CoMnTiGe in F-43m, neutral Co-on-Ge antisite, 32-atom supercell by GGA-PBEsol (remark: doubtful: the moment doesn't fit the electron count, so bands are partly filled on this k-mesh) -> M_tot per cell 4.781 μ_B, highest spin magnetic moment among all atomic sites 1.809 μ_B
AlInS2 in Ima2, Ge on the Al site, site fraction 1/8 by r2SCAN meta-GGA -> M_tot per cell 1 μ_B, highest spin magnetic moment among all atomic sites 0.173 μ_B